Simulation summary

Compound  Symmetry  System  Theory  Result
CaFePN  P4/nmm, No. 129  Zr$_{Ca}$, substitution level 1/8  DFT (PBEsol)  DOS near E$_F$ (about ±0.4 eV) 0.446 states/eV per atom
Ta3W3Si2Ge  P-62m  -  r2SCAN meta-GGA  DOS near E$_F$ (about ±0.4 eV) 0.347 states/eV per atom; mixing energy relative to TaWSi and TaWGe in the P-62m structure 51.29 meV/atom
BaPdGeSi₂  I4mm, no. 107  neutral Pd-on-Si antisite, 45-atom supercell  DFT (PBEsol)  DOS near E$_F$ (about ±0.4 eV) 0.351 states/eV per atom
TiSn$_2$PtSe$_8$ (titanium tin platinum selenide)  P1, No. 1  V$_{Se}$ (q = 0) (site 7 of 8), periodic cell with 24 atoms  r2SCAN+rVV10  DOS near E$_F$ (about ±0.4 eV) 0.259 states/eV per atom
Sc$_5$ZrN$_6$ (scandium zirconium nitride)  C2/m, No. 12  O$_{N}$ (site 2 of 2), substitution level 1/18  DFT (PBEsol)  DOS near E$_F$ (about ±0.4 eV) 0.161 states/eV per atom
TaNbMoMn intermetallic  P4mm, No. 99  -  HSE06 hybrid DFT  DOS near E$_F$ (about ±0.4 eV) 0.562 states/eV per atom
Mn$_{10}$Ge$_3$Si$_3$  P-62m, No. 189  V$_{Mn}$ (q = 0) (next to 3 Ge, 2 Mn and 3 Si), periodic cell with 32 atoms  HISS  DOS near E$_F$ (about ±0.4 eV) 0.288 states/eV per atom; spin polarization ratio near the Fermi energy -30.59 %; net spin magnetic moment per cell 66.29 μ_B; maximum atom-resolved spin moment 3.930 μ_B
NbTeS  P2/m, No. 10  -  DFT-LDA  DOS near E$_F$ (about ±0.4 eV) 0.554 states/eV per atom
TiPdIn  P63/mmc  neutral N interstitial, 36-atom cell  HISS  DOS near E$_F$ (about ±0.4 eV) 0.428 states/eV per atom
Ta$_2$Mo$_5$C$_3$N$_4$  P-6m2, No. 187  B$_{C}$ (next to 3 Mo and 3 Ta), dopant: B, 16.7%  HSE03  DOS near E$_F$ (about ±0.4 eV) 0.378 states/eV per atom
Hf2TiS2Se4  P-3m1  neutral Ti vacancy, 36-atom cell  rVV10  DOS near E$_F$ (about ±0.4 eV) 0.320 states/eV per atom
HfMoGe  P31m  Zr substituting for Hf, 1 in 9  r2SCAN+SOC  DOS near E$_F$ (about ±0.4 eV) 0.814 states/eV per atom